DFT-HSE06 run on HfZrO₄ [Pc, monoclinic], Mg_Hf–W_Hf pair, ordered arrangement of the alloy atoms (remark: the host may rearrange around Mg_Hf–W_Hf(+3); shallow levels aren't counted) finished: highest stable charge = 3 e
DFT-HSE06 run on 4H-SiC [P63mc], Be on Si's site next to interstitial O (remark: Be_Si–O_i can rearrange into a lower defect; shallow levels aren't counted) finished: highest stable charge = 0 e, lowest stable charge = -2 e
DFT-HSE06 run on wurtzite AlN [P63mc], Ca on Al's site next to a vacancy of N (remark: shallow levels aren't counted) finished: highest stable charge = 2 e, lowest stable charge = -2 e
DFT-HSE06 run on monoclinic ZrO2 [P21/c], Nb on Zr's site next to Si on Zr's site (remark: shallow levels aren't counted) finished: highest stable charge = 2 e, lowest stable charge = -3 e